a single Ru adatom on one layer of pseudomorphic Zn on Cu(111)
functional: DFT (PBEsol)
remark: not checked against measurements; the adatom is metastable, as it's lower once it enters or rearranges the surface; functionals disagree on its spin; the added element's arrangement is assumed
Ed (hopping, easiest direction): 0.361 eV